DFT results

crystal & space group & system & functional & remark & result \\
\hline
HF adsorbed on Ni-terminated δ-Ni2Si(100) (axes b < a < c) & - & - & detailed balance with unit sticking on r2SCAN+rVV10//rev-vdW-DF2 & the same calculation in rev-vdW-DF2 missed its lab check on binding energies & log10 of the thermal desorption rate constant k_des in s⁻¹ at 200 °C 10.3; log10 of the thermal desorption rate constant k_des in s⁻¹ at 300 °C 11.0; log10 of the thermal desorption rate constant k_des in s⁻¹ at 400 °C 11.4 \\
Zn(OAc)⁻/ZnCl(OAc) DEA channel (gas phase, Cl atom loss with anion rearrangement) & - & - & PBE0-D3(BJ)//ωB97X-D3(BJ) & not checked against measurements & 0 K thermochemical threshold energy 2.64 eV \\
Si–O bond scission in aqueous SiF3-OSi(OH)3, a molecular model of SiO2, by H2O with the aid of H2SO4 & - & 3 further explicit waters, etchant at 1 mol/L, its parts already together, associative path & r2SCAN-D4/SMD//B3LYP-D4 & this method missed its lab check; the change with temperature is unreliable & log10(k_Eyring/s⁻¹) per bond at 80 °C with 1 mol/L pre-associated etchant 4.6; log10(k_Eyring/s⁻¹) per bond at 160 °C with 1 mol/L pre-associated etchant 4.2 \\
AlH2Br(ads) → AlH2(ads) + Br(ads) on Al-terminated Al3Ta(110) & - & - & RPBE//rev-vdW-DF2 & this method puts whole depositions too far uphill & ΔEr (each adsorbed species calculated separately) 0.49 eV \\
the reaction Al(N(CH3)2)3* + ScBr3* → Al(N(CH3)2)3Br* + ScBr2* on Al/Sc-terminated Al3Sc(111) & - & - & r2SCAN+rVV10//rev-vdW-DF2 & the same calculation in rev-vdW-DF2 missed its lab check & ETS − EIS, with the reactants adsorbed separately as the initial state 1.31 eV \\
a free-standing (100) film of 8 cation layers cut from anatase (I41/amd) TiO2 & - & 2×1 cell, with 2 × (O replaced by 2 F) on each face per 72 Å² cell & r2SCAN+rVV10 & not checked against measurements & ECoN in cation layer 1 from the surface (mean of both sides) 5.0; ECoN in cation layer 2 from the surface (mean of both sides) 5.8; ECoN in cation layer 3 from the surface (mean of both sides) 5.9; ECoN in cation layer 4 from the surface (mean of both sides) 5.9 \\
wurtzite aluminum nitride & No. 186 & nearest-neighbor Li_{Al}–H_{i} pair, in its lowest form at each charge & DFT (r2SCAN) & not checked against measurements & lowest principal elastic dipole moment at charge 0 (positive sign: defect expands the lattice) 5.0 eV; middle principal value of the elastic dipole tensor Pij at q = 0 (positive = expands the crystal) 8.3 eV; maximum eigenvalue of the elastic dipole tensor Pij for q = 0 (positive = expansive) 9.1 eV \\
gas-phase reaction ZnMe(NHMe) → ZnHMe + HN=CH2 & - & - & transition-state theory on r2SCAN-D4//PBE0-D3(BJ) & not checked against measurements & lg(k∞/s⁻¹) at T = 200 °C -5.6; lg(k∞/s⁻¹) at T = 300 °C -2.4; lg(k∞/s⁻¹) at T = 400 °C -0.1 \\